Simulation summary

monoclinic ZrO2 [P21/c, monoclinic], complex of a vacant oxygen site and a magnesium-for-zirconium substitution, lowest-energy configuration for each charge state | DFT-HSE06 (remark: its two charges lie on unlike sites or axes; not checked against measurements) | transition level above valence band (-1/-2) 4.91 eV | pressure coefficient of the transition level's height above the valence band (-1/-2) 6 meV/GPa | pressure coefficient of the transition level's depth below the conduction band (-1/-2) -10 meV/GPa
Y on S's site in free-standing monolayer 2H-WS2 | r2SCAN+rVV10 (remark: such values missed their lab check) | transition level above valence band (+1/0) 0.46 eV | transition level below conduction band (+1/0) 1.52 eV | transition level relative to the vacuum level (+1/0) -5.50 eV | transition level above valence band (0/-1) 1.61 eV | transition level below conduction band (0/-1) 0.36 eV | transition level relative to the vacuum level (0/-1) -4.34 eV
HfZrO4 [Cmmm, orthorhombic], bismuth-for-zirconium substitution | r2SCAN with HSE06 band edges (remark: spin-orbit coupling matters here, and is left out; the host's gap may be too narrow; this method missed its lab check) | transition level above valence band (+1/-1) 1.94 eV | transition level below conduction band (+1/-1) 3.36 eV
Si, complex of a chlorine interstitial defect and a silicon vacancy, lowest-energy configuration for each charge state | DFT-r2SCAN (remark: the spin is unsure) | transition level above valence band (+1/0) 0.47 eV | pressure coefficient of the transition level's height above the valence band (+1/0) 8 meV/GPa | pressure coefficient of the transition level's depth below the conduction band (+1/0) -25 meV/GPa
monoclinic HfO2 [P21/c], F on O's site next to a vacancy of O, on the O site with 4 Hf neighbours at a mean 2.20 Å and the O site with 3 Hf neighbours at a mean 2.08 Å, net spin 1 μB at charge 0 and 0 μB at charge -1 | DFT-r2SCAN (remark: this method missed its lab check) | transition level above valence band (0/-1) 4.54 eV | transition level below conduction band (0/-1) 0.05 eV
α-Si3N4 [P31c, trigonal], titanium-for-silicon substitution, Wyckoff position 6c, coordinated by 4 N at an average distance of 1.74 Å | DD-RSH-CAM (remark: less sure for a partly filled d or f shell; the carriers may be the host's own; a charge may not be stable; this method missed its lab check) | transition level above valence band (-1/-2) 6.28 eV | transition level below conduction band (-1/-2) 0.97 eV
4H-SiC [P63mc, hexagonal], hafnium-for-carbon substitution, at the 2b Wyckoff position with 4 Si nearest neighbours, average distance 1.88 Å | DFT-HSE06 (remark: spin-orbit coupling matters here, and is left out; less sure for a partly filled d or f shell; a charge may not be stable; the host's gap may be too narrow) | transition level above valence band (+3/+2) 0.18 eV | transition level below conduction band (+3/+2) 2.95 eV
β-Ga2O3, complex of a vacant oxygen site and a vacant oxygen site, 3-fold Ga-coordinated O site (mean distance 1.91 Å) and 3-fold Ga-coordinated O site (mean distance 1.87 Å), total magnetic moment 0 μB for q = +2 and 1 μB for q = +1 | DFT-r2SCAN (remark: one charge is never the lowest (negative U); this method missed its lab check) | transition level above valence band (+2/+1) 2.49 eV | transition level below conduction band (+2/+1) 0.53 eV
2H-MoTe2, antimony-for-molybdenum substitution | DFT-HSE06 (remark: this method missed its lab check) | transition level above valence band (+1/0) 0.24 eV | transition level below conduction band (+1/0) 0.97 eV | transition level above valence band (0/-1) 0.52 eV | transition level below conduction band (0/-1) 0.69 eV
InGaZnO4 [P2/m], interstitial O, with its cations ordered, net spin 1 μB at charge +1 and 0 μB at charge 0 | HISS (remark: this method missed its lab check) | transition level above valence band (+1/0) 1.22 eV | transition level below conduction band (+1/0) 2.83 eV
vacancy of Se in free-standing monolayer WSSe (Janus 2H) | r2SCAN+rVV10 with spin–orbit coupling (remark: such values missed their lab check) | transition level above valence band (0/-1) 1.40 eV | transition level below conduction band (0/-1) 0.18 eV | transition level relative to the vacuum level (0/-1) -4.02 eV
freestanding GaS monolayer with two adjacent S vacancies in the same S plane | DFT-HSE06 (remark: such values missed their lab check) | transition level above valence band (0/-1) 2.01 eV | transition level below conduction band (0/-1) 1.23 eV | transition level relative to the vacuum level (0/-1) -4.77 eV | transition level above valence band (-1/-2) 2.99 eV | transition level below conduction band (-1/-2) 0.25 eV | transition level relative to the vacuum level (-1/-2) -3.79 eV